r²SCAN+rVV10 run on clean α-Al2O3(0001) surface, etch step SF6(g) → 3 F (each on 1 Al) + SF3 (near the surface, with no covalent bond to it), where the SF3 is held as a cation (SF6 breaking its S-F bond), lateral cell area of 1.37 nm² (remark: the saddle may be that of another motion) finished: fluorine-sulfur distance in the transition-state geometry, for the bond that breaks = 2.43 Å, lower bound for the TS imaginary mode (magnitude) = 27 cm⁻¹